First-principles data

## H-transfer step from adsorbed SiHF3 to the Rh(111) surface, SiHF3* → SiF3* + H*
optB88-vdW//rev-vdW-DF2 results
remark: the same calculation in rev-vdW-DF2 missed its lab check; it probably has a faster way to split; no saddle was found on the path
barrier along the proposed path, relative to the adsorbed reactant: 0.04 eV
top of the proposed energy profile, with the gas-phase reactant as the zero of energy: -0.27 eV

## monoclinic HfO2, molybdenum interstitial defect, charge -1, spin 1/2, about C1 symmetry, nucleus: O with 4 Hf at 2.12 to 2.33 Å and 1 Mo at 2.36 Å, 2.36 Å from the atom with the most spin
r²SCAN on HSE06 geometries results
electric quadrupole interaction constant eQV_zz/h of O-17: -1.46 MHz
net unpaired spin inside the atomic Voronoi polyhedron: 0.027 electrons

## ordered Sc0.125Al0.875N in Cm, sodium atom occupying a scandium lattice site, ordered phase of the alloy
r2SCAN results
number of unpaired spins in charge state -1: 1
number of unpaired spins in charge state -2: 0.0

## InGaZnO4 in P2/m, iridium atom occupying a gallium lattice site, row-ordered Ga/Zn, charge state +3, S = 1/2, approximate Cs symmetry
DD-PBE0 on HSE06 geometries results
total gallium spin population: 0.00 electrons
total indium spin population: 0.00 electrons
total iridium spin population: 0.51 electrons
total oxygen spin population: 0.48 electrons
total zinc spin population: 0.01 electrons

## monoclinic ZrO2 in P21/c, Si on Zr's site next to interstitial O, in its lowest form at each charge
DD-r²SCAN results
remark: not checked against measurements
minimum principal component of the elastic dipole tensor, charge state -2, Fermi level at the valence band maximum (positive for expansion): -15.0 eV
median eigenvalue of P_ij for q = -2 and E_F = E_v (positive = lattice expansion): -4.5 eV
largest principal value of the elastic dipole tensor in charge state -2 with the Fermi level at the VBM (positive for lattice expansion): 10.0 eV

## GaAs, palladium atom occupying a gallium lattice site
DD-RSH-CAM results
remark: a charge may not be stable
highest stable charge state: 1 e
minimum stable charge state: -2 e

## TaAs in I4_1md, unsupported 0.69-nm-thick nanosheet with (100) faces, made, conduction along [001] at 300 K, 4 atomic planes thick
PBEsol + non-self-consistent spin-orbit coupling on rescaled r²SCAN geometries results
remark: not checked against measurements; very sensitive to the Fermi level
ballistic conductance divided by width (G_b/W): 0.950 G₀/nm
Sharvin conductance per unit area: 0.107 ×10¹⁵ S/m²
ballistic conductance per area normalized to the bulk value: 5.51
σ/σ_bulk (same constant τ): 4.01

## BaCuN in C2/c, structure optimized with r2SCAN, axes chosen so that a > c > b
LAK + Boltzmann transport with a constant mean free path results
remark: the same calculation in r2SCAN missed its lab check; its Fermi surface is small, so slight doping could change this greatly; it has a gap, or nearly one, in some functional, so may be no metal; so anisotropic that a polycrystal's value can lie far from the mean
directional mean of the ordinary Hall coefficient for ω_cτ ≪ 1 at 295 K (R_H < 0 for electrons): -1610 ×10⁻¹⁰ m³/C

## SiO2 on (001) silicon, Si dangling bond (backed by three Si, a model of the Pb1 centre) with As in place of the Si near the interface, z = 0.7 Å into Si, with z = 0 at interface 2
HISS results
remark: one site in one model; not checked against measurements
passivation reaction energy (negative if exothermic) exchanging atoms with grey As and Si (Fermi level at mid-gap of Si): -1.52 eV

## crystalline ZnF2 in P42/mnm, etch reaction ZnF2(s) + 2 Hacac(g) → Zn(acac)2(g) + 2 HF(g)
RPBE//r²SCAN+rVV10 results
remark: only r2SCAN+rVV10 has a lab check's verdict
overall ΔE per removed atom: 0.75 eV

## reaction MeCpH* → (MeCp)* + H* on Al/Sc-terminated Al3Sc(111), MeCpH: 1-methylcyclopentadiene
harmonic transition-state theory on optB88-vdW//rev-vdW-DF2 results
remark: the same calculation in rev-vdW-DF2 missed its lab check on barriers
200 °C forward rate constant, log10(k/s⁻¹): 10.6
300 °C forward rate constant, log10(k/s⁻¹): 11.0
400 °C forward rate constant, log10(k/s⁻¹): 11.3
log10 of the site-normalized backward rate constant in s⁻¹ at unit coverages, 300 °C: 2.6
log₁₀ of the surface reaction probability per collision from the gas phase at 300 °C: 0.0

## gas-phase dissociation MoMe⁺ → Mo + CH3⁺
ωB97M-V//ωB97X-D3(BJ) results
remark: not checked against measurements
0 K dissociation energy: 4.65 eV

## oxygen vacancy near the a-Al2O3/a-InGaZnO4 interface, site in the amorphous InGaZnO4 film, 1.6 Å off interface 2, bonds to 2 indium and 2 zinc
HISS results
remark: one site in one model; shallow levels aren't counted; includes a wider rearrangement of the stack; a lower structure may be missing
most stable defect charge state with the Fermi energy at the amorphous InGaZnO4 valence-band edge: 2 e
q at E_F = E_CBM of amorphous InGaZnO4: 0.00 e

## isolated neutral H–V diatomic system, lowest-energy state found, with respect to the isolated atoms
scalar-relativistic Hartree-Fock results
remark: not checked against measurements
E_int at R = 0.6 Å: 39.05 eV
E_int at R = 0.7 Å: 23.85 eV
E_int at R = 0.8 Å: 15.23 eV
E_int at R = 0.9 Å: 9.617 eV
E_int at R = 1 Å: 5.813 eV
E_int at R = 1.1 Å: 3.185 eV

## single Ir adatom at an A-type step on Ir(111) with Ni in every other edge site
transition-state theory on RPBE with PBEsol's prefactor results
remark: the same calculation in r2SCAN+rVV10 missed its lab check on barriers; the adatom is metastable, as it's lower once it enters or rearranges the surface; the added element's arrangement is assumed
jump rate per path over the step edge to the lower terrace at 25 °C: 0.18 s⁻¹
jump rate per path over the step edge to the lower terrace at 100 °C: 72 s⁻¹
jump rate per path over the step edge to the lower terrace at 250 °C: 68000 s⁻¹
jump rate per path over the step edge to the lower terrace at 400 °C: 3e+06 s⁻¹

## SiH(NMe2)3 adsorbed on bare α-quartz SiO2(0001), closed by siloxane bridges, molecular adsorption, coverage 0.70 nm⁻²
r²SCAN+rVV10 results
shortest non-bonded adsorbate H to surface Si distance: 3.03 Å
maximum change in Si–N bond length upon adsorption: 0.013 Å

## Laves phase CsBi2 in Fd-3m, r2SCAN structure
r2SCAN results
remark: without dispersion, so weakly bound layers or chains may lie too far apart
product of bulk resistivity and electron mean free path, ρ₀λ, for constant mean free path: 15.4 ×10⁻¹⁶ Ω m²

## fluorinated wurtzite ZnO(0001), with 5.6 bridging F per nm²
HSE06 ΔSCF on r²SCAN+rVV10 geometries results
remark: its lab check passed, but had no case like this; the slab has an unscreened polarization field
O 1s binding energy (interior line, about 5 Å deep, referenced to the vacuum level, calibrated to one measured line): 535.85 eV

## H-transfer step from adsorbed CH2CNHCH to the Ru(0001) surface, CH2CNHCH* → CH2CNHC* + H*
RPBE//rev-vdW-DF2 results
remark: not checked against measurements
reaction energy with each species adsorbed separately: -0.18 eV

## gas-phase ion-pair formation e⁻ + AcOMe → CH3C(O)OCH2⁺ + H⁻ + e⁻, parent molecule: methyl acetate
ωB97M-V//ωB97X-D3(BJ) results
remark: not checked against measurements
0 K thermochemical threshold energy: 10.56 eV

## Hf0.5Zr0.5O2 (Pca2₁), film orientation (101), biaxial strain +3%, alloy model: one Hf16Zr16O64 SQS, domain state: single, tensor axes: 1 = long axis, 3 = P direction from the fluorite reference
r2SCAN results
remark: not checked against measurements
e31 piezoelectric coefficient: -6.56 C/m2
e32 piezoelectric coefficient: -4.16 C/m2
e15 piezoelectric coefficient: -0.69 C/m2
e24 piezoelectric coefficient: 0.65 C/m2

## bare Mo(110), Mo atom (in ClMoO2; bonded to 2 O and Cl, and to 3 Mo of the surface) of reacted MoO2Cl2 (split into ClMo (on Mo), 2 × O (on Mo) and Cl (on Mo)), coverage 0.89 per nm²
r²SCAN on r²SCAN+rVV10 geometries results
remark: other products may be lower
Q_Bader of Mo (ground state): 0.92 e
final-state Bader charge of Mo, including the core-hole charge: 0.53 e
extra electrons in the adsorbate's Bader volumes with the core hole relative to the ground state (overestimate of charge transfer): 1.28

## gaseous SiMe3(OH)⁺, doublet, cation of: hydroxytrimethylsilane
ωB97X-D3(BJ) results
max. bond angle C-Si-O: 118 degrees

## rhombohedral Sb2Te3 in R-3m, zinc atom occupying an antimony lattice site
HSE06 + a hydrogenic model with r²SCAN's band mass results
remark: an unsure finite-size correction; spin-orbit coupling matters here, and is left out; this method missed its lab check
(0/-) defect level above the top of the valence band: 0.00 eV
(0/-) defect level below the bottom of the conduction band: 0.43 eV